crystal  case  method  remark  net number of Ru atoms deposited per unit area per cycle at 100 °C [atoms/nm²]  net number of Si atoms deposited per unit area per cycle at 100 °C [atoms/nm²]  net number of Ru atoms deposited per unit area per cycle at 300 °C [atoms/nm²]  net number of Si atoms deposited per unit area per cycle at 300 °C [atoms/nm²]  net number of Ru atoms deposited per unit area per cycle at 400 °C [atoms/nm²]  net number of Si atoms deposited per unit area per cycle at 400 °C [atoms/nm²]
thermal ALD of RuSi on Ru/Si-terminated CsCl-type RuSi(110) from Ru(chd)(CO)3, then SiH3CH3  doses: 10 Pa for 2 s then 100 Pa for 10 s, with 5 s purges, chd: 1,3-cyclohexadiene  a mean-field microkinetic model on RPBE//rev-vdW-DF2 (worse than guessing on published processes)  this model missed its lab check; growth from the precursor alone may be false; the model has no sink for the precursor's carbon, so any that stays limits growth; no growth of RuSi, with solid C favoured; that may be false, as this functional puts deposition too far uphill  0.00  0.00  0.00  0.00  0.00  0.00